When Ca2AlNO2 (#36) is calculated with DFT-r2SCAN, the me* is 0.38 m_e.